{"compound": "nitrogen on the oxygen site near the interface of a-HfO2 on a-InGa3Zn2O8", "system": "2.3 Å into the amorphous InGa3Zn2O8 from interface 1, at a site bonded to 2 Ga + 1 In", "method": "TASK", "remark": "one site in one model; includes a wider rearrangement of the stack; not converged with the cell's size; its depth differs with its charge; the same calculation in HSE06 missed its lab check", "transition level above valence band of amorphous InGa3Zn2O8 (+4/+1) [eV]": 1.40}